Simulation summary

1. clean Ge(100)-p(2×2) with buckled dimers, C atom (bonded to 2 C and Co, and to Ge of the surface) of intact adsorbed dicobalt hexacarbonyl tert-butylacetylene, areal coverage of 0.78 per square nanometer: HSE06 ΔSCF on r2SCAN+rVV10 geometries (remark: not checked against measurements; partly dissociated, with a bond stretched by over 18%) core-level C 1s binding-energy shift (relative to C bonded to 2 C and 2 Co in gaseous CCTBA) -1.58 eV
2. low-density amorphous structure of InGaZnO$_{4}$ at 4.75 grams per cubic centimetre, O atom (of a hydroxyl; neighbours In at 2.20 Å (which has 4 O), In at 2.25 Å (5 O), In at 2.34 Å (6 O); H at 0.972 Å; 0.97 Å from the defect) at interstitial H (charge +1; as a hydroxyl; nearest metals In at 2.5 Å, In at 2.6 Å, In at 2.7 Å, Zn at 2.9 Å and Ga at 3.2 Å): LAK with a full core hole on r2SCAN geometries (remark: such values missed their lab check; a learned potential made the glass) defect-induced shift of the same atom's O K-edge onset 2.30 eV, O K-edge absorption centroid shift relative to the same atom without the defect 0.80 eV
3. SrTiO$_{3}$ (amorphous), reaction Sr-O + HCl → Sr-Cl + H-O of one molecule with one Sr-O bond, average of 3 typical bonds: rev-vdW-DF2 on r2SCAN+rVV10 geometries (remark: the same calculation in r2SCAN+rVV10 missed its lab check on reaction energies; a learned potential made the glass; the search is unsure in glasses with a metal; at some sites the attacked bond doesn't fully break; at some sites it includes a lasting rearrangement of the glass) energy of reaction from the separated gas molecule and glass, negative when energetically favored -0.16 eV
4. bare Rh(111), S atom (in CH3S; bonded to C, and to 3 Rh of the surface) of reacted MeSH (split into CH3S (on Rh) and H (on Rh)), coverage 1.01 per nm²: r2SCAN ΔSCF on r2SCAN+rVV10 geometries (remark: not checked against measurements; other products may be lower) core-level S 2p3/2 binding-energy shift (relative to S bonded to H and C in gaseous MeSH, after adding the adsorbate-free surface's work function) -1.37 eV, initial-state part of the S 2p3/2 shift (relative to S bonded to H and C in gaseous MeSH, after adding the adsorbate-free surface's work function) 2.75 eV, final-state (screening) part of the S 2p3/2 shift (relative to S bonded to H and C in gaseous MeSH, after adding the adsorbate-free surface's work function) -4.12 eV
5. pristine rutile TiO$_{2}$(110), Cl atom (in Cl3Si; bonded to Si; Cl-Si 2.05 Å; one of 2 alike) of the adsorbed product of the step Si2Cl6 → SiCl3* + SiCl3* (SiCl3 = trichlorosilyl), areal coverage of 0.87 per square nanometer: r2SCAN ΔSCF on r2SCAN+rVV10 geometries (remark: its lab check passed, but had no case like this; the product may have lower forms) BE(Cl 2p3/2) relative to E$_{vac}$ of the surface prior to adsorption (single-line experimental calibration) 204.40 eV
6. layered hexagonal (held flat) AlN with Mg on 16.7% of the cation sites and Hf on 16.7% of the cation sites, clamped to the wurtzite phase's (0001) plane at +1% biaxial strain, one quasi-random Al32Mg8Hf8N48 cell: HSE06 on r2SCAN+rVV10 geometries (remark: this method missed its lab check) calculated electronic band gap (counting any defect levels) 1.9 eV
7. near-interface N_O plus H in an a-Al$_{2}$O$_{3}$/a-InGaZnO$_{4}$ stack, 0.6 Å deep in a-InGaZnO$_{4}$, measured from interface 2: TASK (remark: one site in one model; the glass itself may hold the carrier; the passivant doesn't stay bonded at the defect; includes a wider rearrangement of the stack; an unsure charge correction; the same calculation in HSE06 missed its lab check) thermodynamic transition level ε(+6/0) relative to the valence band maximum of amorphous InGaZnO$_{4}$ 0.61 eV
8. vapor-phase ligand metathesis of ZrHCl$_{3}$ with AlH$_{3}$ giving ZrH$_{2}$Cl$_{2}$ and AlH$_{2}$Cl: ωB97X-D3(BJ) length of the reacting Zr–Cl bond in the first reactant 2.31 Å, Mayer bond order of the reacting Zr-Cl bond in the first reactant 1.11, q(Zr) (Hirshfeld, reactant 1) 0.64 e, second reactant's reacting Al–H bond length 1.59 Å, Mayer bond index for the Al-H bond that reacts in the second reactant 0.95, Hirshfeld (stockholder) charge of aluminum in the second reactant 0.49 e
9. CHCHCHCC* dissociation to CCHCHCC* + H* at the (100) surface of iridium: RPBE//rev-vdW-DF2 transition-state energy relative to the adsorbed reactant 1.08 eV
10. P-4m2 Si$_{3}$Ge with 2.5×10²⁰ Ga atoms/cm³ occupying 0.694% of the Si positions, ordered alloy, periodic neutral dopants, 2Si+2Ge neighbor site, undoped r2SCAN lattice parameters, site sym. mm2, w/o SOC: r2SCAN (remark: the same calculation in HSE06 missed its lab check; another form is close in energy, and other methods may prefer it) Drude effective mass for an equal density of holes in the rigid bands of the undoped host 0.317 m₀, unscreened plasma frequency ħω_p (rigid-band model of the undoped host, same hole density) 1.05 eV
11. Ti3SiC2 (space group P63/mmc), Nb migration by the vacancy mechanism, on Si's site, paired with a vacancy of Si: optB86b-vdW on r2SCAN geometries (remark: not checked against measurements; activation energies built on it missed their lab check) in-plane migration barrier, (001) plane 0.99 eV, energy of the highest solute–vacancy exchange transition state above the lowest-energy solute–vacancy pair 0.99 eV
12. CoAl (space group Pm-3m), randomly placed interstitial C atoms, 6.1 per 100 lattice sites, begun with parallel moments, atoms at rest, averaged over directions: PBEsol + Kubo-Greenwood (remark: not checked against measurements; functionals differ widely on it; not fully relaxed) residual electrical resistivity of the up-spin subband alone (initial moments taken as spin up) 190 uOhm cm, spin-resolved residual resistivity for spin opposite to the starting magnetization 240 uOhm cm